Relaxed structures from a DFT study of the reaction Ni* + ZrCl4(g) → [1 Zr in Ni's place, with 2 Cl adsorbed]* + NiCl2(g) at a top Ni atom (originally bonded to 5 O) on bare NiO(100)

They can include metastable forms and reference structures, such as a clean host or a free molecule. Learned potentials proposed many of the starting structures, and made any amorphous part.

A slab (Cl2Ni79O80Zr, net moment 2 μB), relaxed in r2SCAN+rVV10 with the first 64 atoms held:
162
Lattice="11.7531 0 0 2.9383 11.7208 0 0 0 27.5" pbc="T T F"
O 0 0.001 6
O 2.938 0.001 6
O 5.876 0.001 6
O 8.815 0.001 6
Ni 1.469 1.471 6.013
Ni 4.407 1.471 6.012
Ni 7.346 1.471 6.012
Ni 10.284 1.471 6.012
O 2.938 2.932 6
O 5.876 2.932 6
O 8.815 2.932 6
O 11.753 2.932 6
Ni 1.469 4.401 6.013
Ni 4.407 4.401 6.013
Ni 7.346 4.401 6.013
Ni 10.284 4.401 6.013
O 2.938 5.862 6
O 5.876 5.862 6
O 8.815 5.862 6
O 11.753 5.862 6
Ni 4.407 7.331 6.013
Ni 7.346 7.331 6.013
Ni 10.284 7.331 6.013
Ni 13.222 7.331 6.013
O 2.938 8.792 6
O 5.877 8.792 6
O 8.815 8.792 6
O 11.753 8.792 6
Ni 4.407 10.261 6.013
Ni 7.346 10.261 6.013
Ni 10.284 10.261 6.013
Ni 13.222 10.261 6.013
Ni 2.938 2.915 8.049
Ni 5.877 2.915 8.049
Ni 8.815 2.915 8.049
Ni 11.753 2.915 8.049
Ni 2.938 5.845 8.049
Ni 5.877 5.845 8.049
Ni 8.815 5.845 8.049
Ni 11.753 5.845 8.049
Ni 2.938 8.775 8.049
Ni 5.877 8.775 8.049
Ni 8.815 8.775 8.049
Ni 11.753 8.775 8.049
Ni 2.938 11.705 8.049
Ni 5.876 11.705 8.049
Ni 8.815 11.705 8.049
Ni 11.753 11.705 8.049
O 1.469 1.448 8.062
O 4.407 1.448 8.061
O 7.346 1.448 8.061
O 10.284 1.448 8.062
O 1.469 4.378 8.062
O 4.407 4.378 8.062
O 7.346 4.378 8.062
O 10.284 4.378 8.062
O 4.407 7.308 8.062
O 7.346 7.308 8.062
O 10.284 7.308 8.062
O 13.222 7.308 8.062
O 4.407 10.238 8.062
O 7.346 10.238 8.062
O 10.284 10.238 8.062
O 13.222 10.238 8.062
Ni 1.471 1.44 10.139
Ni 4.405 1.442 10.138
Ni 7.344 1.443 10.133
Ni 10.287 1.439 10.133
O 2.939 2.905 10.137
O 5.875 2.907 10.135
O 8.817 2.904 10.13
O 11.757 2.904 10.131
Ni 1.47 4.368 10.13
Ni 4.407 4.366 10.142
Ni 7.345 4.368 10.129
Ni 10.284 4.366 10.127
O 2.941 5.837 10.128
O 5.871 5.837 10.128
O 8.815 5.835 10.124
O 11.749 5.833 10.124
Ni 4.407 7.301 10.139
Ni 7.349 7.301 10.121
Ni 10.284 7.302 10.126
Ni 13.219 7.302 10.12
O 2.944 8.768 10.128
O 5.874 8.766 10.129
O 8.817 8.77 10.124
O 11.753 8.769 10.124
Ni 4.408 10.238 10.143
Ni 7.344 10.236 10.13
Ni 10.283 10.237 10.127
Ni 13.223 10.236 10.13
O 2.938 11.698 10.136
O 5.875 11.697 10.137
O 8.812 11.7 10.13
O 11.752 11.698 10.129
O 1.473 1.434 12.213
O 4.407 1.434 12.212
O 7.345 1.438 12.204
O 10.288 1.431 12.205
Ni 2.943 2.903 12.229
Ni 5.869 2.905 12.226
Ni 8.815 2.893 12.211
Ni 11.756 2.891 12.213
O 1.463 4.366 12.198
O 4.405 4.36 12.24
O 7.348 4.366 12.197
O 10.284 4.358 12.195
Ni 2.942 5.83 12.19
Ni 5.873 5.83 12.19
Ni 8.821 5.82 12.199
Ni 11.748 5.82 12.199
O 7.364 7.295 12.174
O 10.286 7.295 12.192
O 13.208 7.295 12.172
Ni 2.942 8.752 12.19
Ni 5.874 8.752 12.19
Ni 8.82 8.768 12.198
Ni 11.747 8.767 12.198
O 4.406 10.223 12.242
O 7.346 10.226 12.2
O 10.281 10.235 12.196
O 13.219 10.225 12.199
Ni 2.946 11.68 12.23
Ni 5.871 11.682 12.232
Ni 8.812 11.696 12.213
Ni 11.753 11.694 12.211
O 4.409 7.29 12.284
Ni 1.459 4.33 14.249
Ni 7.357 4.332 14.248
Ni 10.285 4.334 14.248
O 8.83 5.805 14.25
O 11.739 5.805 14.25
O 2.89 5.871 14.194
O 5.923 5.87 14.195
Ni 7.431 7.276 14.209
Ni 10.284 7.277 14.242
Ni 13.137 7.275 14.209
O 2.887 8.691 14.196
O 5.926 8.693 14.196
O 8.829 8.754 14.249
O 11.738 8.753 14.249
Ni 10.283 10.218 14.247
Ni 1.473 1.409 14.267
Ni 4.405 1.428 14.265
Ni 7.342 1.42 14.257
Ni 10.287 1.412 14.257
O 2.93 2.892 14.273
O 5.884 2.893 14.271
O 8.816 2.882 14.26
O 11.755 2.881 14.262
Ni 7.358 10.224 14.253
Ni 13.209 10.221 14.251
O 2.931 11.669 14.274
O 5.887 11.673 14.275
O 8.813 11.68 14.262
O 11.753 11.677 14.26
Ni 4.407 4.358 14.389
Ni 4.409 10.212 14.395
Zr 4.408 7.287 14.734
Cl 4.406 5.5 16.618
Cl 4.406 9.09 16.614

A slab (Cl2Ni79O80Zr, net moment 2 μB), relaxed in r2SCAN+rVV10 with the first 64 atoms held:
162
Lattice="11.7531 0 0 2.9383 11.7208 0 0 0 27.5" pbc="T T F"
O 0 0.001 6
O 2.938 0.001 6
O 5.876 0.001 6
O 8.815 0.001 6
Ni 1.469 1.471 6.013
Ni 4.407 1.471 6.012
Ni 7.346 1.471 6.012
Ni 10.284 1.471 6.012
O 2.938 2.932 6
O 5.876 2.932 6
O 8.815 2.932 6
O 11.753 2.932 6
Ni 1.469 4.401 6.013
Ni 4.407 4.401 6.013
Ni 7.346 4.401 6.013
Ni 10.284 4.401 6.013
O 2.938 5.862 6
O 5.876 5.862 6
O 8.815 5.862 6
O 11.753 5.862 6
Ni 4.407 7.331 6.013
Ni 7.346 7.331 6.013
Ni 10.284 7.331 6.013
Ni 13.222 7.331 6.013
O 2.938 8.792 6
O 5.877 8.792 6
O 8.815 8.792 6
O 11.753 8.792 6
Ni 4.407 10.261 6.013
Ni 7.346 10.261 6.013
Ni 10.284 10.261 6.013
Ni 13.222 10.261 6.013
Ni 2.938 2.915 8.049
Ni 5.877 2.915 8.049
Ni 8.815 2.915 8.049
Ni 11.753 2.915 8.049
Ni 2.938 5.845 8.049
Ni 5.877 5.845 8.049
Ni 8.815 5.845 8.049
Ni 11.753 5.845 8.049
Ni 2.938 8.775 8.049
Ni 5.877 8.775 8.049
Ni 8.815 8.775 8.049
Ni 11.753 8.775 8.049
Ni 2.938 11.705 8.049
Ni 5.876 11.705 8.049
Ni 8.815 11.705 8.049
Ni 11.753 11.705 8.049
O 1.469 1.448 8.062
O 4.407 1.448 8.061
O 7.346 1.448 8.061
O 10.284 1.448 8.062
O 1.469 4.378 8.062
O 4.407 4.378 8.062
O 7.346 4.378 8.062
O 10.284 4.378 8.062
O 4.407 7.308 8.062
O 7.346 7.308 8.062
O 10.284 7.308 8.062
O 13.222 7.308 8.062
O 4.407 10.238 8.062
O 7.346 10.238 8.062
O 10.284 10.238 8.062
O 13.222 10.238 8.062
Ni 1.471 1.44 10.138
Ni 4.405 1.442 10.138
Ni 7.344 1.443 10.133
Ni 10.287 1.439 10.133
O 2.938 2.905 10.136
O 5.874 2.906 10.135
O 8.814 2.905 10.13
O 11.754 2.904 10.129
Ni 1.47 4.368 10.13
Ni 4.406 4.366 10.142
Ni 7.345 4.368 10.13
Ni 10.284 4.366 10.127
O 2.942 5.837 10.127
O 5.873 5.836 10.127
O 8.817 5.835 10.123
O 11.751 5.835 10.124
Ni 4.407 7.301 10.138
Ni 7.349 7.302 10.121
Ni 10.284 7.302 10.126
Ni 13.219 7.302 10.121
O 2.942 8.769 10.129
O 5.873 8.766 10.126
O 8.817 8.77 10.123
O 11.752 8.769 10.124
Ni 4.408 10.238 10.143
Ni 7.344 10.236 10.13
Ni 10.284 10.237 10.127
Ni 13.224 10.236 10.13
O 2.941 11.697 10.136
O 5.876 11.697 10.137
O 8.813 11.7 10.129
O 11.754 11.697 10.129
O 1.471 1.433 12.213
O 4.406 1.436 12.212
O 7.345 1.436 12.204
O 10.287 1.434 12.204
Ni 2.942 2.903 12.228
Ni 5.87 2.905 12.227
Ni 8.815 2.894 12.211
Ni 11.756 2.891 12.213
O 1.465 4.364 12.198
O 4.406 4.361 12.239
O 7.349 4.365 12.198
O 10.285 4.359 12.195
Ni 2.942 5.83 12.19
Ni 5.873 5.83 12.19
Ni 8.821 5.821 12.199
Ni 11.748 5.82 12.199
O 7.363 7.296 12.174
O 10.284 7.297 12.192
O 13.206 7.295 12.173
Ni 2.942 8.751 12.19
Ni 5.874 8.752 12.19
Ni 8.82 8.768 12.198
Ni 11.747 8.767 12.198
O 4.408 10.221 12.243
O 7.347 10.226 12.2
O 10.282 10.233 12.195
O 13.219 10.226 12.2
Ni 2.946 11.68 12.23
Ni 5.871 11.682 12.232
Ni 8.812 11.696 12.212
Ni 11.754 11.694 12.211
O 4.409 7.29 12.282
Ni 1.459 4.33 14.249
Ni 7.357 4.331 14.247
Ni 10.285 4.334 14.247
O 8.831 5.806 14.25
O 11.738 5.806 14.249
O 2.891 5.87 14.195
O 5.924 5.87 14.195
Ni 7.431 7.275 14.209
Ni 10.284 7.276 14.243
Ni 13.137 7.275 14.209
O 2.889 8.692 14.196
O 5.927 8.694 14.197
O 8.83 8.754 14.25
O 11.737 8.753 14.249
Ni 10.283 10.218 14.247
Ni 1.473 1.41 14.266
Ni 4.405 1.428 14.265
Ni 7.342 1.42 14.256
Ni 10.287 1.412 14.256
O 2.93 2.891 14.273
O 5.884 2.892 14.271
O 8.816 2.882 14.26
O 11.755 2.881 14.262
Ni 7.358 10.224 14.252
Ni 13.209 10.221 14.25
O 2.932 11.67 14.274
O 5.887 11.672 14.275
O 8.814 11.679 14.261
O 11.752 11.677 14.261
Ni 4.407 4.358 14.389
Ni 4.409 10.212 14.393
Zr 4.408 7.287 14.735
Cl 4.409 5.5 16.619
Cl 4.408 9.088 16.615

A slab (Cl2Ni79O80Zr, net moment 2 μB), relaxed in r2SCAN+rVV10 with the first 64 atoms held:
162
Lattice="11.7531 0 0 2.9383 11.7208 0 0 0 27.5" pbc="T T F"
O 0 0.001 6
O 2.938 0.001 6
O 5.876 0.001 6
O 8.815 0.001 6
Ni 1.469 1.471 6.013
Ni 4.407 1.471 6.012
Ni 7.346 1.471 6.012
Ni 10.284 1.471 6.012
O 2.938 2.932 6
O 5.876 2.932 6
O 8.815 2.932 6
O 11.753 2.932 6
Ni 1.469 4.401 6.013
Ni 4.407 4.401 6.013
Ni 7.346 4.401 6.013
Ni 10.284 4.401 6.013
O 2.938 5.862 6
O 5.876 5.862 6
O 8.815 5.862 6
O 11.753 5.862 6
Ni 4.407 7.331 6.013
Ni 7.346 7.331 6.013
Ni 10.284 7.331 6.013
Ni 13.222 7.331 6.013
O 2.938 8.792 6
O 5.877 8.792 6
O 8.815 8.792 6
O 11.753 8.792 6
Ni 4.407 10.261 6.013
Ni 7.346 10.261 6.013
Ni 10.284 10.261 6.013
Ni 13.222 10.261 6.013
Ni 2.938 2.915 8.049
Ni 5.877 2.915 8.049
Ni 8.815 2.915 8.049
Ni 11.753 2.915 8.049
Ni 2.938 5.845 8.049
Ni 5.877 5.845 8.049
Ni 8.815 5.845 8.049
Ni 11.753 5.845 8.049
Ni 2.938 8.775 8.049
Ni 5.877 8.775 8.049
Ni 8.815 8.775 8.049
Ni 11.753 8.775 8.049
Ni 2.938 11.705 8.049
Ni 5.876 11.705 8.049
Ni 8.815 11.705 8.049
Ni 11.753 11.705 8.049
O 1.469 1.448 8.062
O 4.407 1.448 8.061
O 7.346 1.448 8.061
O 10.284 1.448 8.062
O 1.469 4.378 8.062
O 4.407 4.378 8.062
O 7.346 4.378 8.062
O 10.284 4.378 8.062
O 4.407 7.308 8.062
O 7.346 7.308 8.062
O 10.284 7.308 8.062
O 13.222 7.308 8.062
O 4.407 10.238 8.062
O 7.346 10.238 8.062
O 10.284 10.238 8.062
O 13.222 10.238 8.062
Ni 1.471 1.442 10.131
Ni 4.409 1.442 10.132
Ni 7.346 1.44 10.131
Ni 10.284 1.441 10.129
O 2.938 2.904 10.128
O 5.879 2.904 10.128
O 8.815 2.906 10.129
O 11.752 2.905 10.127
Ni 1.466 4.369 10.127
Ni 4.409 4.364 10.134
Ni 7.348 4.37 10.128
Ni 10.284 4.373 10.131
O 2.942 5.84 10.119
O 5.874 5.839 10.123
O 8.814 5.841 10.129
O 11.752 5.838 10.129
Ni 4.408 7.302 10.139
Ni 7.347 7.306 10.129
Ni 10.285 7.304 10.132
Ni 13.216 7.303 10.134
O 2.941 8.764 10.125
O 5.873 8.764 10.15
O 8.813 8.771 10.13
O 11.752 8.77 10.13
Ni 4.411 10.233 10.131
Ni 7.342 10.229 10.138
Ni 10.284 10.234 10.131
Ni 13.222 10.233 10.129
O 2.941 11.696 10.129
O 5.88 11.696 10.13
O 8.811 11.694 10.133
O 11.754 11.697 10.128
O 1.471 1.433 12.2
O 4.411 1.43 12.203
O 7.35 1.43 12.198
O 10.287 1.437 12.197
Ni 2.944 2.902 12.217
Ni 5.881 2.899 12.211
Ni 8.817 2.9 12.21
Ni 11.753 2.899 12.207
O 4.412 4.347 12.213
O 1.463 4.358 12.188
O 7.354 4.368 12.195
O 10.283 4.368 12.197
Ni 2.936 5.821 12.165
Ni 5.871 5.829 12.178
Ni 8.818 5.831 12.207
Ni 11.757 5.836 12.217
O 7.345 7.316 12.199
O 10.279 7.303 12.202
O 13.211 7.296 12.215
Ni 2.943 8.75 12.181
Ni 5.86 8.741 12.246
Ni 8.819 8.767 12.212
Ni 11.757 8.762 12.215
O 4.426 10.227 12.201
O 7.329 10.211 12.223
O 10.282 10.232 12.2
O 13.227 10.232 12.198
Ni 2.941 11.692 12.207
Ni 5.883 11.695 12.212
Ni 8.814 11.689 12.214
Ni 11.756 11.691 12.21
O 4.406 7.29 12.294
O 2.914 5.794 14.146
Ni 10.286 1.425 14.249
O 5.907 2.868 14.246
Ni 1.455 4.334 14.242
Ni 7.357 4.338 14.248
Ni 10.288 4.353 14.25
O 5.919 5.88 14.16
Ni 7.403 7.284 14.238
O 3.004 8.795 14.164
O 11.739 8.774 14.25
Ni 4.417 10.27 14.241
Ni 1.475 1.432 14.253
Ni 4.415 1.426 14.255
Ni 7.353 1.416 14.25
O 2.935 2.878 14.257
O 8.819 2.89 14.256
O 11.754 2.889 14.256
O 8.823 5.821 14.252
O 11.746 5.815 14.255
Ni 10.297 7.281 14.253
O 8.813 8.755 14.268
Ni 7.355 10.22 14.27
Ni 10.287 10.216 14.253
Ni 13.219 10.222 14.253
O 2.94 11.69 14.254
O 5.89 11.676 14.269
O 8.814 11.672 14.261
O 11.762 11.681 14.259
Ni 4.446 4.308 14.364
Ni 13.182 7.324 14.369
O 5.822 8.695 14.396
Zr 4.299 7.173 14.742
Cl 4.67 5.239 16.565
Cl 2.356 7.545 16.567

A slab (Cl2Ni79O80Zr, net moment 2 μB), relaxed in r2SCAN+rVV10 with the first 64 atoms held:
162
Lattice="11.7531 0 0 2.9383 11.7208 0 0 0 27.5" pbc="T T F"
O 0 0.001 6
O 2.938 0.001 6
O 5.876 0.001 6
O 8.815 0.001 6
Ni 1.469 1.471 6.013
Ni 4.407 1.471 6.012
Ni 7.346 1.471 6.012
Ni 10.284 1.471 6.012
O 2.938 2.932 6
O 5.876 2.932 6
O 8.815 2.932 6
O 11.753 2.932 6
Ni 1.469 4.401 6.013
Ni 4.407 4.401 6.013
Ni 7.346 4.401 6.013
Ni 10.284 4.401 6.013
O 2.938 5.862 6
O 5.876 5.862 6
O 8.815 5.862 6
O 11.753 5.862 6
Ni 4.407 7.331 6.013
Ni 7.346 7.331 6.013
Ni 10.284 7.331 6.013
Ni 13.222 7.331 6.013
O 2.938 8.792 6
O 5.877 8.792 6
O 8.815 8.792 6
O 11.753 8.792 6
Ni 4.407 10.261 6.013
Ni 7.346 10.261 6.013
Ni 10.284 10.261 6.013
Ni 13.222 10.261 6.013
Ni 2.938 2.915 8.049
Ni 5.877 2.915 8.049
Ni 8.815 2.915 8.049
Ni 11.753 2.915 8.049
Ni 2.938 5.845 8.049
Ni 5.877 5.845 8.049
Ni 8.815 5.845 8.049
Ni 11.753 5.845 8.049
Ni 2.938 8.775 8.049
Ni 5.877 8.775 8.049
Ni 8.815 8.775 8.049
Ni 11.753 8.775 8.049
Ni 2.938 11.705 8.049
Ni 5.876 11.705 8.049
Ni 8.815 11.705 8.049
Ni 11.753 11.705 8.049
O 1.469 1.448 8.062
O 4.407 1.448 8.061
O 7.346 1.448 8.061
O 10.284 1.448 8.062
O 1.469 4.378 8.062
O 4.407 4.378 8.062
O 7.346 4.378 8.062
O 10.284 4.378 8.062
O 4.407 7.308 8.062
O 7.346 7.308 8.062
O 10.284 7.308 8.062
O 13.222 7.308 8.062
O 4.407 10.238 8.062
O 7.346 10.238 8.062
O 10.284 10.238 8.062
O 13.222 10.238 8.062
Ni 1.466 1.442 10.126
Ni 4.41 1.44 10.126
Ni 7.349 1.439 10.129
Ni 10.281 1.444 10.129
O 2.936 2.906 10.122
O 5.88 2.904 10.123
O 8.815 2.908 10.129
O 11.751 2.908 10.128
Ni 1.466 4.373 10.13
Ni 4.409 4.367 10.12
Ni 7.349 4.373 10.13
Ni 10.283 4.377 10.136
O 2.939 5.842 10.127
O 5.876 5.842 10.127
O 8.815 5.839 10.136
O 11.754 5.839 10.136
Ni 4.408 7.302 10.138
Ni 7.351 7.303 10.144
Ni 10.284 7.303 10.14
Ni 13.217 7.303 10.142
O 2.939 8.761 10.129
O 5.875 8.763 10.13
O 8.814 8.765 10.136
O 11.753 8.766 10.137
Ni 4.407 10.235 10.122
Ni 7.348 10.23 10.131
Ni 10.285 10.227 10.136
Ni 13.219 10.23 10.131
O 2.935 11.697 10.124
O 5.879 11.698 10.124
O 8.818 11.694 10.129
O 11.754 11.696 10.129
O 1.465 1.437 12.193
O 4.412 1.433 12.193
O 7.35 1.43 12.197
O 10.28 1.44 12.197
Ni 2.934 2.892 12.197
Ni 5.885 2.889 12.199
Ni 8.816 2.903 12.211
Ni 11.748 2.905 12.209
O 4.408 4.346 12.171
O 1.47 4.363 12.196
O 7.344 4.362 12.197
O 10.283 4.371 12.206
Ni 2.944 5.83 12.187
Ni 5.872 5.83 12.188
Ni 8.809 5.837 12.23
Ni 11.758 5.837 12.228
O 7.347 7.294 12.241
O 10.286 7.297 12.216
O 13.223 7.294 12.24
Ni 2.943 8.752 12.193
Ni 5.871 8.752 12.193
Ni 8.809 8.75 12.232
Ni 11.761 8.751 12.232
O 4.405 10.242 12.176
O 7.343 10.227 12.2
O 10.285 10.22 12.207
O 13.224 10.227 12.2
Ni 5.881 11.694 12.198
Ni 8.819 11.682 12.21
Ni 11.752 11.686 12.211
Ni 14.683 11.697 12.199
O 4.408 7.291 12.286
Ni 1.463 1.433 14.245
Ni 4.413 1.401 14.244
Ni 7.351 1.406 14.249
Ni 10.279 1.429 14.249
O 2.931 2.87 14.249
O 5.887 2.862 14.25
Ni 1.459 4.342 14.248
Ni 4.409 4.255 14.206
Ni 7.356 4.335 14.249
O 2.994 5.767 14.192
O 5.819 5.764 14.193
O 2.993 8.797 14.2
O 5.819 8.798 14.198
Ni 4.405 10.3 14.211
O 8.811 2.885 14.26
O 11.752 2.895 14.258
Ni 10.282 4.358 14.261
O 8.809 5.81 14.272
O 11.76 5.814 14.273
Ni 10.285 7.275 14.269
O 8.811 8.749 14.275
O 11.761 8.752 14.277
Ni 7.357 10.215 14.251
Ni 10.286 10.197 14.261
Ni 13.211 10.223 14.253
O 5.883 11.693 14.25
O 8.818 11.668 14.258
O 11.756 11.675 14.26
O 14.679 11.699 14.252
Ni 7.341 7.28 14.394
Ni 13.229 7.283 14.393
Zr 4.409 7.278 14.734
Cl 2.625 7.277 16.62
Cl 6.213 7.277 16.614
